DFT results

Q: What does CCSD(T)//ωB97X-D3(BJ) give for the reaction BiCl3(g) + e⁻ → BiCl2⁺(g) + Cl(g) + 2e⁻ (remark: not checked against measurements)?
A: The E_th (thermochemical, 0 K) is 11.35 eV.

Q: What does PBEsol ΔSCF on r²SCAN+rVV10 geometries give for a Cl atom (in Cl3Hf; bonded to Hf, and to Ti of the surface; one of 2 alike) of the adsorbed product of the step HfCl4 → HfCl3* + Cl* on bare (110) surface of rutile TiO2 (adsorbed at an areal density of 0.87/nm²) (remark: its lab check passed, but had no case like this; the product may have lower forms)?
A: The Cl 2p3/2 core-level binding energy (CLBE, from the surface's pre-adsorption vacuum level, aligned to one measured peak) is 204.32 eV.